Calculated properties

| compound | space group | theory | remark | E_mix (ref. K₂PdZn₂Cl₈ and K₂PdCd₂Cl₈, both C2/m) [meV/atom] |
|---|---|---|---|---|
| K₂PdZnCdCl₈ | Cm | rev-vdW-DF2 | doubtful: it includes the strain energy of another functional's geometry | 0.590 |